Computed values

formula  symmetry  system  functional  remark  result
Co in place of Ti at the coincidence-lattice heterointerface of C54 TiSi₂(001) and Ta-terminated WC-type TaN(0001)  -  1 solute per 1.38 nm², 7:19 surface-cell coincidence, twist 4.2°, TaN strain -1.2% and -1.8%, axes set so that a < b < c  RPBE  the same calculation in r2SCAN missed its lab check; an idealized interface, with no sites tried inside the TaN; may depend strongly on the coverage; the fracture surfaces are metastable; the conductor would break within itself first  Rice-Wang change in the work of separation per solute atom (negative if embrittling) (solute on the TiSi2 fracture surface) -0.34 eV
amorphous InGaZnO_x (In/Ga/Zn molar ratio 2/1/1)  -  O atom (bonded to 3 In and 1 Zn; 3.27 Å from the defect) at an O vacancy with one H 2.9 Å away (charge -1; as H on metal; the missing O was bonded to 2 In, 1 Ga and 1 Zn; the metals nearest to the vacant site are Ga at 1.6 Å, In at 1.9 Å, Zn at 2.3 Å, In at 2.3 Å and Zn at 3.0 Å)  LAK on r²SCAN geometries  such values missed their lab check; a learned potential made the glass; it may ionize in a larger cell; metals trap two of the electrons, and in HSE06 such forms are almost never as stable as charge +1  quadrupole coupling C_Q of ¹⁷O 0.92 MHz
one adsorbed Al atom on an Cu(110) substrate  -  -  transition-state theory on RPBE with r²SCAN+rVV10's prefactor  the same calculation in r2SCAN+rVV10 missed its lab check on barriers  rate per path of hopping in the second easiest direction (25 °C) 0.00013 s⁻¹; rate per path of hopping in the second easiest direction (100 °C) 0.30 s⁻¹; rate per path of hopping in the second easiest direction (250 °C) 2000 s⁻¹; rate per path of hopping in the second easiest direction (400 °C) 260000 s⁻¹
4H-SiC  P63mc  P on Si's site next to Sc on Si's site, in its lowest form at each charge  HSE06  not checked against measurements  transition level above valence band (+1/0) 0.18 eV; pressure coefficient of the transition level's height above the valence band (+1/0) 3 meV/GPa; pressure coefficient of the transition level's depth below the conduction band (+1/0) -1 meV/GPa
isolated Mn adatom at the B-type step (triangular microfacet) on Rh(111)  -  -  transition-state theory on r²SCAN+rVV10 with PBEsol's prefactor  this method missed its lab check on barriers; the slab's magnetism may be an artefact  rate per path of hopping on the terrace (25 °C) 2.1e+10 s⁻¹; rate per path of hopping on the terrace (100 °C) 5.3e+10 s⁻¹
OH-terminated bixbyite Y₂O₃(111) with a bridging OH density of 3.1 nm⁻²  -  Cl atom (in Cl3Ti; bonded to Ti) of the adsorbed product of the step O-H* + TiCl4 → O-TiCl3* + HCl, surface concentration Γ = 0.52 nm⁻²  HSE06 ΔSCF on r²SCAN+rVV10 geometries  not checked against measurements; the product may have lower forms  core-level Cl 2p3/2 binding-energy shift (relative to Cl bonded to Ti in gaseous TiCl4) -4.10 eV
In₂O₃ in the amorphous phase  -  O atom (neighbours In at 2.12 Å (which has 6 O), In at 2.15 Å (6 O), In at 2.21 Å (6 O)), quenched sample no. 5, free of defects, convolved with a 1 eV broadening function, energies calibrated on the observed peak of ZnO  LAK with a full core hole on r²SCAN geometries  such values missed their lab check; a learned potential made the glass  onset of the O K-edge absorption (where the cross-section reaches 0.25 Mb) 531.41 eV; centroid of the O K-edge absorption (over 528 to 548 eV) 537.83 eV; peak energy of the O K-edge absorption (1st of 2 peaks) 533.3 eV; peak energy of the O K-edge absorption (2nd of 2 peaks) 537.5 eV
non-crystalline Si₂N₂O with functional groups at areal densities of 1.7 nm⁻² (NH₂), 3.4 nm⁻² (OH) and 3.4 nm⁻² (NH)  -  etch step (*NH)2(*O)Si(OH) + HF(g) + HF(g) → (*NH)2(*O)SiF + HF(g) + H2O(g) (HF replacing OH, with a second HF as the proton's relay), reacting Si: initial d(Si-O) = 1.62, 1.66 Å, d(Si-N) = 1.70, 1.73 Å, 1.62 Å bond broken, 1.18 nm² supercell  RPBE//r²SCAN+rVV10  not checked against measurements; its edge-sharing tetrahedra may be unusually reactive; one patch of a glass that a learned potential made; one site of one small amorphous model; the surface is metastable, as it has a lower form  reaction energy (from the separated reactants to the separated products) -0.38 eV; reaction energy (from the separated reactants to the adsorbed products, before desorption) -0.63 eV; desorption energy of both gaseous products 0.25 eV
silicon vacancy (V_Si) in the vicinity of the Si(111)-Si₃N₄ interface  -  4.6 Å into the Si from interface 1, at a site bonded to 4 Si  TASK  one site in one model; a nearby site is lower; a lower state of another sort isn't counted; the same calculation in HSE06 missed its lab check  effective correlation energy U (charge +1) 0.35 eV; effective correlation energy U (charge 0) 0.95 eV
amorphous InGaZnO_x (In/Ga/Zn molar ratio 10/1/1)  -  O atom (bonded to 3 In and 1 Ga; 2.89 Å from the defect) at interstitial H (charge -1; as H on metal; nearest metals In at 1.8 Å, Zn at 2.7 Å, In at 2.9 Å, In at 3.3 Å and Ga at 3.3 Å)  r2SCAN  such values missed their lab check; a learned potential made the glass; the structure isn't a minimum in HSE06; usually not the lowest form at this charge  quadrupole coupling C_Q of ¹⁷O -2.41 MHz; field-gradient asymmetry η 0.60
(111)Si/SiO₂ structure  -  O atom (bonded to 2 Si at 1.63 to 1.64 Å with an angle of 150°; 0.0 Å from the defect's centre; 4.2 Å into the amorphous SiO2 from the interface) at an O dangling bond (backed by one Si) (charge 0; spin moment 1 μB; 4.2 Å into the amorphous SiO2 from the interface) in a stack  PBEsol ΔSCF on HSE06 geometries  atoms' shifts narrowly missed their lab check; one small model of the interface; atoms move off their sites; the defect has rebonded away from its first site  initial-state part of the O 1s shift (relative to the same atom without the defect) 0.15 eV; final-state (screening) part of the O 1s shift (relative to the same atom without the defect) -0.65 eV
conversion of Si(OH)₂(CH₃)(OSi(OH)₃) and H₂O₂ into Si(OH)₂(CH₃)(OOH) and Si(OH)₄ in water  -  undissociated species, c = 1 mol/L, pure H2O as implicit solvent only  ωB97M-V/SMD//B3LYP-D4  checked against only a few measurements  Gibbs energy of reaction at 25 °C 25.2 kJ/mol; electronic energy of reaction 32.7 kJ/mol
gaseous SiCl3(hfac)  -  name: trichloro(hexafluoroacetylacetonato)silane  r²SCAN-D4//ωB97X-D3(BJ)  not checked against measurements  vertical ionization energy 10.10 eV; adiabatic ionization energy 9.75 eV; vertical electron affinity 1.53 eV; adiabatic electron affinity 3.01 eV; anion vertical detachment energy 3.66 eV
Ni(CH₂CHCH₂)₂ + PH₃ → Ni(CH₂CHCH₂)(PH₂) + CH₃CHCH₂ (gas-phase protonolysis)  -  -  ωB97X-D3(BJ)  -  Ni-C distance (reacting bond in the first reactant) 1.97 Å; Ni-C Mayer bond order (reacting bond in the first reactant) 1.75; Hirshfeld charge on the Ni in the first reactant 0.10 e; H-P distance (reacting bond in the second reactant) 1.42 Å; H-P Mayer bond order (reacting bond in the second reactant) 0.98
α-cristobalite SiO₂(101) surface with 4.9 single silanol groups per nm²  -  band of the Si-O stretch of OH bonded to Si (mixed with the motion of the slab's own bonds; 2 modes per cell) at the reacting site after the step O-MoCl4* + SiH4 → O-MoHCl3* + SiH3Cl (earlier: MoCl5 binds at O-H and loses Cl as HCl), A_cell = 1.6 nm²  rev-vdW-DF2  such values missed their lab check in r2SCAN+rVV10; the product may have lower forms  harmonic wavenumber (intensity-weighted mean) 931 cm-1
monoclinic ZrO₂  -  O-site Te (TeO), q = +2, 3-fold coordinated O site, host O–Zr bond lengths 2.05–2.16 Å  r2SCAN  -  Bader charge of O (mean over 2 atoms 2.9 Å from the defect's centre) -1.35 e; Bader charge of Zr (one atom 3.3 Å from the defect's centre) 2.57 e; Bader charge of O (mean over 2 atoms 3.4 Å from the defect's centre) -1.33 e; Bader charge of O (one atom 3.5 Å from the defect's centre) -1.30 e; Bader charge of O (one atom 3.6 Å from the defect's centre) -1.35 e; Bader charge of O (one atom 4.3 Å from the defect's centre) -1.33 e
H-terminated Si(111) (apart from the reaction site)  -  band of the antisymmetric Si-Cl stretch of Cl bonded to Si (one mode per cell) at the reacting site after the step SiHCl3(g) → SiHCl2* + Cl* (at two neighbouring top atoms (bare Si and bare Si)), A_cell = 1.2 nm²  PBEsol  not checked against measurements; the product may have lower forms; rough, from few k-points  infrared intensity (per cell, summed over both in-plane directions) 120 km/mol
amorphous oxide of In and Zn in the atomic ratio 1:3  -  In atom (bonded to 5 O at 2.06 to 2.19 Å), pristine, quenched model 7  r2SCAN  such values missed their lab check, which had only other elements; a learned potential made the glass  quadrupole coupling C_Q of ¹¹⁵In 178 MHz; field-gradient asymmetry η 0.11
an antiparallel bilayer of CdI2-type ZnBr2 on ZrS2 in AbC AcB stacking  -  sites lettered from the bottom, anions in capitals, strained to a common lattice  LDA  not checked against measurements  interlayer spacing between the facing atomic planes 2.958 Å; electrostatic potential step (vacuum above minus below) 165.7 mV; interlayer shear mode of rigid layers 17.6 cm-1; interlayer breathing mode of rigid layers 36.4 cm-1
the reaction AlH(CH3)2Cl* → AlH(CH3)Cl* + CH3* on Al/Cu-terminated η2-CuAl(001) (axes b < c < a)  -  -  optB88-vdW//rev-vdW-DF2  this method puts whole depositions too far uphill  reaction energy (each species adsorbed separately) -0.34 eV
gaseous Zn(NH2)2  -  name: diamidozinc  G0W0@ωB97X-D3(BJ)//ωB97X-D3(BJ)  -  binding energy of occupied level 1 (counted from the highest, with levels of like energy grouped) 9.3 eV
cubic GaN  No. 216  (111)[11̄0] shear loading, all other σ_ij = 0  r2SCAN  not checked against measurements  engineering shear strain at the peak stress 36.5 %
amorphous InGaZnO_x (In/Ga/Zn molar ratio 3/2/1)  -  O atom (neighbours Zn at 1.90 Å (which has 4 O), Zn at 1.99 Å (4 O), In at 2.14 Å (6 O), In at 2.42 Å (6 O)), quenched sample no. 7, free of defects, convolved with a 1 eV broadening function, energies calibrated on the observed peak of ZnO  LAK with a full core hole on r²SCAN geometries  such values missed their lab check; a learned potential made the glass  onset of the O K-edge absorption (where the cross-section reaches 0.25 Mb) 531.51 eV; centroid of the O K-edge absorption (over 528 to 548 eV) 538.44 eV; peak energy of the O K-edge absorption (1st of 3 peaks) 533.8 eV; peak energy of the O K-edge absorption (2nd of 3 peaks) 537.4 eV; peak energy of the O K-edge absorption (3rd of 3 peaks) 542.5 eV
amorphous In-Ga-Zn oxide (In:Ga:Zn = 1:1:2)  -  O atom (bonded to 1 In, 1 Ga and 1 Zn; 2.91 Å from the defect) at interstitial H (charge -1; as H on metal; nearest metals Zn at 1.7 Å, In at 2.0 Å, In at 2.8 Å, Zn at 3.1 Å and Ga at 3.4 Å)  r2SCAN  such values missed their lab check; a learned potential made the glass; usually not the lowest form at this charge  quadrupole coupling C_Q of ¹⁷O 4.46 MHz; field-gradient asymmetry η 0.39